non-crystalline In–Ga–Zn oxide with [In]:[Ga]:[Zn] = 4:2:3, In atom (with a share of the trapped electrons; neighbours O at 2.06, 2.09 and 2.24 Å; nearest metal Ga at 2.66 Å; 3.84 Å from the defect) at an O vacancy holding one H (charge -1; as H on metal; the missing O was bonded to 2 In and 1 Ga; nearest metals Ga at 1.7 Å, In at 2.1 Å, Zn at 2.7 Å, In at 3.4 Å and Zn at 3.5 Å)
functional: r2SCAN ΔSCF
remark: not checked against measurements; a learned potential made the glass; it may ionize in a larger cell; metals trap two of the electrons, and in HSE06 such forms are almost never as stable as charge +1; includes a lasting rearrangement of the glass; without the cell's charged background, about 0.2 eV higher per unit of positive charge
In 3d chemical shift in binding energy, referenced to the average of all In sites in the defect-free film: -0.57 eV

Sr + Os system (two neutral atoms in free space), lowest-energy electronic solution found, head-on encounter, energy as ECM
functional: scalar-relativistic MP2
remark: not checked against measurements; lacks spin-orbit coupling, which matters here; far from CCSD(T), as second order isn't enough
closest-approach distance at 1 eV: 1.877 Å
closest-approach distance at 3 eV: 1.756 Å
closest-approach distance at 10 eV: 1.598 Å
closest-approach distance at 30 eV: 1.409 Å

bixbyite indium oxide, (O_i + O_i) complex, in the q = -2 charge state
functional: r²SCAN
net Bader charge of one oxygen atom located 2.4 Å from the center of the defect, for the higher-valued of 2 kinds of site there: -0.72 e
q_Bader(In) for one atom 2.9 Å from the defect center: 1.96 e
q_Bader(O) for one atom 3.3 Å from the defect center: -1.28 e
q_Bader(In) for one atom 3.5 Å from the defect center: 1.96 e
q_Bader(O) for one atom 3.5 Å from the defect center: -1.28 e
q_Bader(In) for one atom 4.0 Å from the defect center: 1.97 e

single Cu adatom on a free-standing pristine 1T-PtS2 monolayer, at the site where it adsorbs
functional: r2SCAN+rVV10
remark: this method missed its lab check
atom-to-midplane distance of the sheet: 2.40 Å

Gd-doped wurtzite AlN with Gd on 33.3% of cation sites, (0001) film, biaxial strain ε = +3%, one quasi-random cation arrangement in an Al32Gd16N48 cell
functional: LDA
remark: not checked against measurements
a: 3.427 Å
c: 5.012 Å

clean Si(001)-(2×1) with a single subsurface Ga dopant atom just under the site, reaction AsH3(g) → AsH2* + H* (dissociative adsorption) at the two atoms of one dimer (bare Si and bare Si), surface cell area 2.36 nm²
functional: r2SCAN+rVV10
length of the newly formed As-Si bond in the product: 2.38 Å
length of the newly formed H-Si bond in the product: 1.49 Å

gas-phase negative ion production via e⁻ + CF2=CH → CF2C + H⁻, parent molecule: 2,2-difluorovinyl radical
functional: r2SCAN-D4//ωB97X-D3(BJ)
remark: not checked against measurements
minimum energy thermochemically required for the reaction at 0 K: 4.03 eV

P at the Σ7 (21-30)[0001] symmetric tilt grain boundary in hcp Ru, one solute atom per 0.61 nm²
functional: r²SCAN
remark: not checked against measurements; the host has moments that may be an artifact
solute segregation energy at the fracture surface, lowest-energy site of both surfaces, relative to a substitutional site in bulk Ru (negative means attraction to the surface): -3.25 eV

gaseous Br2, name: bromine
functional: binary-encounter-Bethe (BEB) theory on Hartree-Fock orbitals with an ωB97M-V threshold
remark: not checked against measurements
maximum of the total ionization cross section σ_ion(E) for electron collisions: 8.06 Å²
incident electron energy at maximum ionization cross section: 62 eV

dehydrated amorphous SiO2 surface exposing strained silicon atoms and bearing 1.4 free OH groups per square nanometer, Hf atom (in C11H13Hf; bonded to 11 C, and to O of the surface) of reacted HfCp2Me2 (split into C11H13Hf (on O) and CH3 (on Si)), 0.69 nm⁻² coverage
functional: r2SCAN ΔSCF on r2SCAN+rVV10 geometries
remark: not checked against measurements; one small patch, and a learned potential made the glass; the surface is metastable, as it has a lower form; other products may be lower; less sure for a transition metal in a compound
core-level Hf 4f7/2 binding-energy shift (relative to Hf bonded to 12 C in gaseous HfCp2Me2): 0.42 eV
initial-state part of the Hf 4f7/2 shift (relative to Hf bonded to 12 C in gaseous HfCp2Me2): 0.93 eV
final-state (screening) part of the Hf 4f7/2 shift (relative to Hf bonded to 12 C in gaseous HfCp2Me2): -0.51 eV

zircon-type ZrSiO4, N_O defect, charge -1, atom: Si with 3 O at 1.64 to 1.65 Å and 1 N at 1.65 Å, 1.7 Å from the defect
functional: PBEsol ΔSCF on r2SCAN geometries
remark: such values missed their lab check; the frozen core may make Si's shifts 10 to 20% too large
Si 2p core-electron binding energy shift (ΔCEBE) relative to the pristine lattice: -1.07 eV

Si3Ge (P-4m2) with Te on 2.08% of the Ge sites (2.5×10²⁰ cm⁻³), ordered alloy, periodic array of neutral dopants, at the undoped r2SCAN lattice, no spin-orbit coupling
functional: r²SCAN
remark: the same calculation in HSE06 missed its lab check; the Fermi level is uncertain; the sampled k-points may miss some valleys
εF − εv: 0.708 eV

lutetium dodecaboride (Fm-3m), r2SCAN lattice parameters and atomic positions
functional: LAK + Boltzmann transport with a constant mean free path
remark: not checked against measurements
transverse orbital magnetoresistance Δρ/ρ at Bλ = 100 T nm (averaged over three axes): 0.32 %
transverse orbital magnetoresistance Δρ/ρ at Bλ = 1000 T nm (averaged over three axes): 14 %
orbital LMR at B × MFP = 100 T nm (mean of three axes): 0.15 %
orbital LMR at B × MFP = 1000 T nm (mean of three axes): 5.3 %

MgO (Fm-3m), C on Mg's site, charge -2, 2 unpaired electrons, C relaxed off the site, like an interstitial beside a vacancy, no free-carrier scattering, 1e20 defects/cm³
functional: r2SCAN + T-matrix and Boltzmann transport
remark: this method missed its lab check on dopants that give free carriers; the defect's scattering is probably a little low; leaves out scattering by the defect's spin or reorientation
loss of lattice thermal conductivity (LTC) at 300 K: 41 %
defect contribution to the thermal resistivity at 300 K: 13 m K/kW

bare Co(0001), surface Co atom (bonded to 9 Co, and to O and Mo of the adsorbate; 0.1 Å below the adsorbate-free surface's top heavy atom) beside the adsorbed product of the step MoO2Cl* → MoO2* + Cl* (earlier: MoO2Cl2 dissociates at its bond to Cl), coverage 1.19 per nm²
functional: PBEsol ΔSCF on r2SCAN+rVV10 geometries
remark: its lab check passed, but had no case like this; the product may have lower forms; about the mean of a spin-split line
Co 2p3/2 BE shift from the substrate signal: -0.09 eV

monoclinic HfO2 (P21/c), P on O's site, on the O site with 3 Hf neighbours at a mean 2.08 Å, net spin 0 μB at charge +7 and 1 μB at charge +6
functional: r²SCAN
remark: it has rearranged away from the named sites; one charge is never the lowest (negative U); an unsure charge correction; the host also self-traps holes; such energies were too low in their lab check
vertical photoionization energy for hole emission from charge state +7: 3.50 eV